Calculated properties

A dilute Cu impurity in Ti$_2$TaNbC$_4$ (I-4m2) was studied in PBEsol, where its solution energy of Cu equals 2.86 eV, its E$_{sol}$(Cu) at the solubility limit equals 2.86 eV, its change in supercell volume due to one Cu atom equals 8.6 Å³ and its excess of the dissolution enthalpy at saturation over its element-referenced value equals 0.00 eV.